First-principles data

1. InCsSe2 [C2/c]: DFT (r2SCAN) formation enthalpy -1.12 eV atom⁻¹
2. Hf4N [Cmmm]: DFT (r2SCAN) formation enthalpy -0.81 eV atom⁻¹